Computed values

Task: estimate the GGA-PBEsol result for Pb3 Se1 Sn3 Te5 in C2/m, no. 12.
Answer: ΔE_mix vs. P3̄m1 PbSnTe₂ and P3̄m1 PbSnSe₂ 6.399 meV atom⁻¹